First-principles data

optB88-vdW gives Pd₃NiSi₂Ge₂ (space group Pm) (remark: doubtful: it includes the strain energy of another functional's geometry) an energy of mixing from Pd3NiGe4 and Pd3NiSi4 in the Pm structure of 13.83 meV/atom.